| Formula | Symmetry | Method | Average volume per atom [A^3/atom] |
|---|---|---|---|
| orthorhombic O$_{24}$Ta$_{4}$Ti$_{7}$ | Pmmm | r2SCANh | 11 |